Formula & Symmetry & Functional & Vibrational Helmholtz energy A$_{vib}$ at 50 K [meV/atom] & Vibrational Helmholtz energy A$_{vib}$ at 100 K [meV/atom] & Vibrational Helmholtz energy A$_{vib}$ at 200 K [meV/atom] & Vibrational Helmholtz energy A$_{vib}$ at 298 K [meV/atom] & Vibrational Helmholtz energy A$_{vib}$ at 600 K [meV/atom] & Vibrational Helmholtz energy A$_{vib}$ at 1000 K [meV/atom] \\
\hline
Dy(HCO2)3 & R3m & DFT-r2SCAN & 156 & 155 & 148 & 135 & 70 & -59 \\
BaYAuTe$_3$ & P2$_1$/m & r2SCAN+rVV10 & 14 & 5 & -30 & -76 & -262 & -570 \\
LiBa$_2$Fe$_2$N$_3$ & C2/c & DFT-r2SCAN & 53 & 50 & 36 & 14 & -93 & -292 \\
Zn3Fe8GaO16 & Pm & r2SCAN+U & 65 & 64 & 56 & 41 & -42 & -208 \\
Li8CeO6 & R-3 & DFT-r2SCAN & 71 & 70 & 64 & 51 & -25 & -180 \\
ordered Sr$_{0.8}$Ca$_{0.2}$Te & I4/mmm & r2SCAN+rVV10 & 18 & 11 & -18 & -59 & -228 & -512 \\
MgGe$_2$O$_5$ & P$\bar{1}$ & DFT-r2SCAN & 79 & 78 & 72 & 60 & -11 & -160 \\
Ag$_4$TiTe$_4$ & I$\bar{4}$2m & r2SCAN+rVV10 & 19 & 11 & -20 & -62 & -236 & -525 \\
Sr3Ga3SbSi2O14 & P321 & DFT-r2SCAN & 74 & 73 & 63 & 47 & -38 & -205 \\
tribarium diantimonide (Ba$_3$Sb$_2$) & P$\bar{3}$m1 & r2SCAN+rVV10 & 12 & 2 & -34 & -81 & -273 & -587 \\
cesium magnesium iodide (CsMgI$_3$) & P6$_3$/mmc & r2SCAN+rVV10 & 14 & 3 & -34 & -83 & -277 & -594 \\
Sr$_2$ScAlO$_5$ & Cmc2$_1$ & DFT-r2SCAN & 64 & 63 & 54 & 37 & -50 & -222 \\
Cs4BiSbCl12 & I41/amd & r2SCAN+rVV10 & 22 & 15 & -13 & -53 & -217 & -495 \\
NaMg2(SO3)2(OH)·H2O & P-1 & r2SCAN+rVV10 & 123 & 122 & 115 & 101 & 31 & -112 \\
Ga2S3 & Imm2 & DFT-r2SCAN & 42 & 39 & 24 & 0.0 & -116 & -329 \\
FeSbTe & P21/c & DFT-r2SCAN & 30 & 26 & 7 & -23 & -158 & -397 \\